## Hf<sub>4</sub>Au<sub>2</sub>CN (P-3m1, #164)
r2SCAN results
real dielectric function ε<sub>1</sub>(633 nm): -1.2
Im(ε) at 633 nm: 15

## V-Co-Ga compound V<sub>3</sub>Co<sub>2</sub>Ga<sub>2</sub> (R-3m, #166)
r²SCAN with spin–orbit coupling results
orbital contribution to the Co magnetic moment with spins oriented along the c axis: 0.023 μ_B
Co orbital magnetic moment (spin quantization axis along a): 0.024 μ_B

## lanthanum yttrium copper silicide (LaYCuSi<sub>3</sub>) (Fmmm, #69)
r2SCAN results
La-site V<sub>zz</sub>: -1.40 ×10²¹ V/m²
La-site field-gradient asymmetry parameter: 0.43
size of the La NMR quadrupolar coupling C<sub>Q</sub>: 6.97 MHz
highest-frequency La NQR line: 1.47 MHz
Y-site V<sub>zz</sub>: -1.01 ×10²¹ V/m²
Y-site field-gradient asymmetry parameter: 0.96

## ZrNb (Pmmn)
r2SCAN results
ρλ product along the least favorable axis: 15.2 ×10⁻¹⁶ Ω m²